Computed values

* W substituting for Rh at the Σ5 (310)[001] symmetric tilt grain boundary in CsCl-type RhAl, one solute atom per 0.84 nm²: r2SCAN (remark: not checked against measurements) ΔE_seg for the lowest-energy segregation site, bulk RhAl substitutional reference (negative = attractive) -0.88 eV
* gas-phase oxidative addition RhCp + NH3 → RhH(NH2)Cp: ωB97X-D3(BJ) Hirshfeld partial charge on the Rh atom of the first reactant 0.23 e, length of the reacting N–H bond in the second reactant 1.01 angstrom, N–H Mayer bond order in the second reactant (reacting bond) 1.00, q_Hirshfeld(N) in reactant 2 -0.33 e
* sinoite (Si2N2O), pair made of an O antisite on the N site and a N antisite on the O site, charge state 0, C1 symmetry: PBEsol at r2SCAN's lattice average distance between the defect N atom and 2 neighboring Si atoms 1.620 angstrom, average distance between the defect O atom and 2 neighboring Si atoms 1.740 angstrom
* O-deficient, Ba-doped monoclinic ZrO2 (P21/c), 9.38% of cation sites holding Ba and 4.69% of O sites empty for charge neutrality, σ = 0, single SQS configuration, Zr29Ba3O61: HSE06 mean static dielectric constant at fixed strain 20.7, minimum principal value of the static relative permittivity tensor at fixed strain 17.7, middle principal static relative permittivity at fixed strain 22.0, highest principal static k value at fixed strain 22.3
* an O vacancy near the interface of SiO2 on GaN(1-100), 5.4 Å into the amorphous SiO2 from interface 2, at a site bonded to 2 Si: HSE06 (remark: one site in one model; a metastable level; this method missed its lab check) E(+1/0) − E_V, with E_V of amorphous SiO2 1.36 eV, CTL (+1/0) depth below the a-SiO2 CBM 6.12 eV
* As2Se3 (amorphous), reaction As-As + H2O → As-OH + H-As of one molecule with one As-As bond, at one 2.57 Å bond picked for a low transition state and for a low product, with the attacked As bonded to 2 Se and 1 As, and the leaving As to 2 Se and 1 As at angles of 97° and 98° to the bond: r2SCAN+rVV10 (remark: barely checked against measurements; a learned potential made the glass; probably about 0.2 eV too low, to judge by coupled cluster on molecules; a higher saddle may lie on the way) ΔE‡ (relative to the separated gas molecule and glass) 0.87 eV, barrier to reaction from the molecule's energetically most favourable state beside the bond 1.23 eV
* monoclinic hafnium zirconium oxide HfZrO4 (Pc), Ga atom occupying a Hf lattice site, net magnetization 2 μB (q = +1), 1 μB (q = 0), metastable geometry for q = +1: HISS + one-dimensional multiphonon theory with HSE06 coupling (remark: the same atoms are lower as another defect; the host also self-traps holes; near or past the s-wave limit, so it only shows fast capture; such values missed their lab check badly, and real capture can be far faster) σ_p(T = 300 K) for direct multiphonon capture of a hole at a defect of charge 0 2e-14 cm²
* isolated neutral Ne–Lu atom pair, lowest state found, E(AB) − E(A) − E(B): scalar-relativistic CCSD(T) (remark: not checked against measurements) potential energy of interaction with the atoms 2.2 Å apart 0.703 eV, potential energy of interaction with the atoms 2.4 Å apart 0.452 eV, potential energy of interaction with the atoms 2.6 Å apart 0.294 eV, potential energy of interaction with the atoms 2.8 Å apart 0.209 eV, potential energy of interaction with the atoms 3 Å apart 0.138 eV, potential energy of interaction with the atoms 3.25 Å apart 0.087 eV